{"compound": "La2Hf2O7 glass", "system": "reaction La-O + H2O → La-OH + H-O of one molecule with one La-O bond, at one 2.5 Å La–O bond chosen for a low-energy product, with the attacked La bonded to 7 O and the leaving O bonded to 2 Hf and 1 La at 105° and 108° to the bond", "method": "r2SCAN on r2SCAN+rVV10 geometries", "remark": "barely checked against measurements; a learned potential made the glass; other bonds change too; probably about 0.2 eV too low, to judge by coupled cluster on molecules; the search is unsure in glasses with a metal; the attacked bond doesn't fully break; the energy may include a settling of the glass", "relative TS energy ΔETS (w.r.t. the gas-phase reactant and guest-free glass) [eV]": 0.08}
{"compound": "organosilicate glass (SiCOH) with one methyl group to each Si (modelled as Si22C22O33H66)", "system": "reaction Si-O + H2S → Si-SH + H-O of one molecule with one Si-O bond, mean over 3 typical bonds", "method": "rev-vdW-DF2 on r2SCAN+rVV10 geometries", "remark": "barely checked against measurements; the glass is a bond-switching model; probably about 0.2 eV too low, to judge by coupled cluster on molecules; at some sites a higher saddle may lie on the way", "relative TS energy ΔETS (w.r.t. the gas-phase reactant and guest-free glass) [eV]": 1.69, "barrier height from the molecule's lowest-energy configuration adjacent to the bond [eV]": 1.96}
{"compound": "dried amorphous SiO2, with strained, exposed Si and 1.4 free OH per nm²", "system": "reaction O-H* + InMe3 → O-InMe2* + CH4 (first ligand exchange), cell area 1.45 nm²", "method": "HSE06-D3(BJ)//r2SCAN+rVV10 with a CCSD(T) cluster correction", "remark": "r2SCAN+rVV10 missed its lab check on barriers; one patch of a glass that a learned potential made", "relative energy of the TS (separated reactants = 0) [eV]": -0.26, "transition-state energy relative to the adsorbed products [eV]": 1.65}
{"compound": "(10-10) surface of β-Si3N4 terminated by NH2 (4.5 nm⁻²) and NH (4.5 nm⁻²)", "system": "etch step (*N)3Si(NH2) + HF(g) + H2O(g) → (*N)3SiF + H2O(g) + NH3(g) (HF replacing NH2, with H2O as the proton's relay), cell area 1.32 nm²", "method": "rev-vdW-DF2//r2SCAN+rVV10", "remark": "r2SCAN+rVV10 missed its lab check on barriers", "relative TS energy (separated reactants = 0) [eV]": -0.89, "transition-state energy relative to the adsorbed products [eV]": 1.03}